Computed values

Crystal  Symmetry  System  Method  Result
NaSr5Mn6O18  P63  -  r2SCAN meta-GGA  theoretical density 5.19 g/cm3; energy relative to competing phases 38 meV per atom; energy of cohesion 5.15 eV/atom; D(E_F) 0.44 per eV per atom
LiAgGaAlS₄  I-4  substitutional P impurity at the S site (P_S)  r²SCAN, against HSE06's band edges  energy of the defect's acceptor level (E_VBM = 0) 1.60 eV; energy separation between the deepest defect level and the nearest band edge 1.60 eV; peak position of the acceptor luminescence band 1.61 eV; classical capture barrier height in the configuration coordinate diagram 1.91 eV
BaLaAu₃  Cmcm  -  r2SCAN meta-GGA  enthalpy of formation -0.85 eV/atom
Ba₄Sn₃O₁₀  I4/mmm  -  a calculation of effective masses (r²SCAN on HSE06's structure, without spin-orbit coupling)  energy separation between the VBM and the opposite-spin valence band edge 0.00 eV